Computed values

When Co₂RhFe (P4/mmm) is calculated with DFT-PBEsol, the net moment is 1.49 μB per atom.
When Sn₅SSe₃Te (R3m) (at a pressure of 4 GPa) is calculated with MS1, the volume is 25.6 Å³ per atom.
When CuAgNiCo (Pmm2) (uniaxially strained by -0.5% along [001]) is calculated with EAM (force field), the volume is 13.1 Å³ per atom.
When Pb₄O₂TeSe (Amm2) is calculated with SG4, the volume is 25.3 Å³ per atom.
When TiHfO₄ (Pm) (lattice fixed to that of HfZrO₄) is calculated with TASK, the mean electron mass is 2.49 electron masses.
When Tl₂PbCaSe₂Cl₂ (R3m) is calculated with hybrid DFT (HSE06), the computed band gap is 1.77 eV.
We ran PET-OMat-S (machine-learned potential) on GeTa₄C₄Sn (I4̄) and found that its energy of formation is 0.38 eV per atom.
When SnAg₂BeSe₄ (I4̄2m) (-1% (001) biaxial strain) is calculated with DFT-PBEsol, the volume is 23.6 Å³ per atom.